With DFT-r2SCAN, we obtain for Rh₂ZnAl (space group Pmma) a ρ × λ (worst axis) of 14.3 ×10⁻¹⁶ Ω m².
With DFT-r2SCAN, we obtain for Sc₄ZnGeC₂ (space group P6̄m2) a ρ × λ (worst axis) of 289 ×10⁻¹⁶ Ω m² and a transport spin polarization of -11 %.
With DFT-r2SCAN, we obtain for SrNiPN (space group P4/nmm) a ρ × λ (worst axis) of 69.3 ×10⁻¹⁶ Ω m².
Calculations on Ca₂Mg₃Zn₃Ge₃ (space group P6̄2m) with DFT-r2SCAN yield a ρ × λ (worst axis) of 53.6 ×10⁻¹⁶ Ω m².
With DFT-r2SCAN, we obtain for Fe2Ni9Sn (space group P4/mmm) a ρ × λ (worst axis) of 20.1 ×10⁻¹⁶ Ω m² and a transport spin polarization of 71 %.
With DFT-r2SCAN, we obtain for La₂TlGe₂ (space group P4/mbm) a ρ × λ (worst axis) of 44.2 ×10⁻¹⁶ Ω m².
Calculations on HoMn₄Al₈ (space group I4/mmm) with DFT-r2SCAN yield a ρ × λ (worst axis) of 36.3 ×10⁻¹⁶ Ω m².
Calculations on Ni₂CoS₄ (space group Imma) with DFT-r2SCAN yield a ρ × λ (worst axis) of 20.1 ×10⁻¹⁶ Ω m².
Calculations on Ti₇P₂S₂ (space group Imm2) with DFT-r2SCAN yield a ρ × λ (worst axis) of 37.7 ×10⁻¹⁶ Ω m² and a transport spin polarization of 4 %.
With DFT-r2SCAN, we obtain for AgIn₆Sn₂ (space group C2/m) a ρ × λ (worst axis) of 17.5 ×10⁻¹⁶ Ω m².
Calculations on Sr2Cu4SnAs3 (space group P-4m2) with DFT-r2SCAN yield a ρ × λ (worst axis) of 74.3 ×10⁻¹⁶ Ω m².
Calculations on Ca₃Ge₅ (space group Cmcm) with DFT-r2SCAN yield a ρ × λ (worst axis) of 37.0 ×10⁻¹⁶ Ω m².